Computed values

r²SCAN+D3(BJ) gives GaSe (gallium selenide) [R-3m] (on the lattice of GaS) a mean distance to the nearest neighbour of 2.393 Å and a mean distance from the Se site to its 3 nearest neighbours of 2.399 Å.
r²SCAN predicts that half-Heusler LiAlGe (on the lattice of LiAlSi) has a mean distance to the nearest neighbour of 2.559 Å and a mean distance from the Ge site to its 8 nearest neighbours of 2.559 Å.
r²SCAN predicts that Mg2CdZnSe4 [I-42m] (on the lattice of Mg2CdZnS4) has a mean distance to the nearest neighbour of 2.399 Å and a mean distance from the Se site to its 4 nearest neighbours of 2.446 Å.
GGA-PBEsol gives Ca3Pb6BiSb2 [C2/m] (on the lattice of Ca3In6BiSb2) a mean distance to the nearest neighbour of 3.188 Å and a mean distance from the Pb site to its 12 nearest neighbours of 3.341 Å.
r²SCAN predicts that ordered Mg0.5Zn0.5O [Pmmn] (+3% biaxial strain in the (100) plane, other dimensions held) has a mean distance to the nearest neighbour of 2.140 Å, a shortest distance from Mg to its first shell of neighbours of 2.128 Å and a longest distance from Mg to its first shell of neighbours of 2.180 Å.
r²SCAN predicts that Co2SiGe2 [P-3m1] (on the lattice of Co2GaGe2) has a mean distance to the nearest neighbour of 2.362 Å and a mean distance from the Si site to its 6 nearest neighbours of 2.437 Å.
r²SCAN predicts that Ni2RhAl [P4/mmm] (on the lattice of Pt2RhAl) has a mean distance to the nearest neighbour of 2.709 Å and a mean distance from the Ni site to its 12 nearest neighbours of 2.728 Å.
r²SCAN predicts that TaRh [P4/mmm] (on the lattice of TaPt) has a mean distance to the nearest neighbour of 2.806 Å and a mean distance from the Rh site to its 12 nearest neighbours of 2.839 Å.
r²SCAN gives LiSr2CuO4 [P4/mmm] (on the lattice of LiSr2AgO4) a mean distance to the nearest neighbour of 2.109 Å and a mean distance from the Cu site to its 4 nearest neighbours of 1.888 Å.
r²SCAN predicts that LiCdSeCl [R3m] (on the lattice of LiMgSeCl) has a mean distance to the nearest neighbour of 2.478 Å and a mean distance from the Cd site to its 4 nearest neighbours of 2.562 Å.
HSE predicts that SrO2 (strontium peroxide) [Immm] (on the lattice of CaO2) has a mean distance to the nearest neighbour of 1.772 Å and a mean distance from the Sr site to its 8 nearest neighbours of 2.416 Å.
r²SCAN predicts that ordered RuGa0.5Al0.5 [Fm-3m] (on the lattice of Co2GaAl) has a mean distance to the nearest neighbour of 2.453 Å and a mean distance from the Ru site to its 8 nearest neighbours of 2.453 Å.
HSE gives Rb2PtC2 [P-3m1] (on the lattice of Cs2PtC2) a mean distance to the nearest neighbour of 2.242 Å and a mean distance from the Rb site to its 9 nearest neighbours of 3.570 Å.
HSE06+D3 gives 2H-chromium disulfide (+5.4% shear strain between [11-20] and [0001]) a mean distance to the nearest neighbour of 2.247 Å, a shortest distance from S to its first shell of neighbours of 2.247 Å and a longest distance from S to its first shell of neighbours of 2.248 Å.
r²SCAN gives Ga2Al2B3P7 [I-4m2] (on the lattice of Ga2Al2B3As7) a mean distance to the nearest neighbour of 2.254 Å and a mean distance from the P site to its 4 nearest neighbours of 2.304 Å.
r²SCAN predicts that hexagonal lanthanum oxide [P-3m1] (+2% uniaxial strain along [1-100], other dimensions held) has a mean distance to the nearest neighbour of 2.452 Å, a shortest distance from O to its first shell of neighbours of 2.383 Å and a longest distance from O to its first shell of neighbours of 2.779 Å.
r²SCAN gives Au2CaSiSe2Te2 [C2] a mean distance to the nearest neighbour of 2.528 Å.
r²SCAN predicts that NiRu [P4/mmm] (on the lattice of NiPt) has a mean distance to the nearest neighbour of 2.621 Å and a mean distance from the Ru site to its 12 nearest neighbours of 2.650 Å.
GGA-PBEsol predicts that La4Sc2O9 [P3m1] (on the lattice of La4Y2O9) has a mean distance to the nearest neighbour of 2.271 Å and a mean distance from the Sc site to its 4 nearest neighbours of 2.161 Å.
r²SCAN+D3(BJ) predicts that 4H-tin disulfide (+4.5% biaxial strain in the (0001) plane, other dimensions held) has a mean distance to the nearest neighbour of 2.618 Å, a shortest distance from S to its first shell of neighbours of 2.618 Å and a longest distance from S to its first shell of neighbours of 2.618 Å.
r²SCAN predicts that Ru2Al3 [I4/mmm] (-4.5% biaxial strain in the (110) plane, other dimensions held) has a mean distance to the nearest neighbour of 2.437 Å, a shortest distance from Ru to its first shell of neighbours of 2.413 Å and a longest distance from Ru to its first shell of neighbours of 3.010 Å.
r²SCAN gives LaIrGa5 [P4/mmm] (on the lattice of LaCoGa5) a mean distance to the nearest neighbour of 2.676 Å and a mean distance from the Ir site to its 8 nearest neighbours of 2.529 Å.
r²SCAN gives Au3InSb2 [I4/mmm] (+5.4% shear strain between [100] and [001]) a mean distance to the nearest neighbour of 2.782 Å, a shortest distance from Au to its first shell of neighbours of 2.743 Å and a longest distance from Au to its first shell of neighbours of 3.017 Å.
r²SCAN gives Sc6CuAuIn4 [I4/mmm] (+3% biaxial strain in the (001) plane, other dimensions held) a mean distance to the nearest neighbour of 3.036 Å, a shortest distance from Sc to its first shell of neighbours of 2.918 Å and a longest distance from Sc to its first shell of neighbours of 3.436 Å.
r²SCAN gives Ruddlesden-Popper Ba2SnO4 [I4/mmm] (+4.5% uniaxial strain along [100], other dimensions held) a mean distance to the nearest neighbour of 2.254 Å, a shortest distance from Sn to its first shell of neighbours of 2.064 Å and a longest distance from Sn to its first shell of neighbours of 2.174 Å.
r²SCAN predicts that CsK2P [Fm-3m] (on the lattice of RbK2P) has a mean distance to the nearest neighbour of 3.458 Å and a mean distance from the Cs site to its 8 nearest neighbours of 3.458 Å.
r²SCAN gives ordered In0.8Al0.2As [I-4m2] (on the lattice of In4AlP5) a mean distance to the nearest neighbour of 2.503 Å and a mean distance from the As site to its 4 nearest neighbours of 2.519 Å.
r²SCAN gives ScAgZnAl [F-43m] (on the lattice of ScCuZnAl) a mean distance to the nearest neighbour of 2.705 Å and a mean distance from the Ag site to its 8 nearest neighbours of 2.705 Å.
r²SCAN predicts that FeB (iron monoboride) [Cmcm] (+2.4% biaxial strain in the (001) plane, other dimensions held) has a mean distance to the nearest neighbour of 1.978 Å, a shortest distance from Fe to its first shell of neighbours of 2.176 Å and a longest distance from Fe to its first shell of neighbours of 2.251 Å.
HSE predicts that LiMgHgSb [F-43m] (on the lattice of LiMgHgBi) has a mean distance to the nearest neighbour of 3.096 Å and a mean distance from the Sb site to its 8 nearest neighbours of 3.096 Å.
r²SCAN predicts that SrMg3Cu2 [P6/mmm] (on the lattice of SrMg3Ag2) has a mean distance to the nearest neighbour of 2.981 Å and a mean distance from the Cu site to its 6 nearest neighbours of 2.879 Å.
r²SCAN predicts that TlGeSbCl6 [P312] (on the lattice of TlGeSbBr6) has a mean distance to the nearest neighbour of 2.789 Å and a mean distance from the Cl site to its 2 nearest neighbours of 2.722 Å.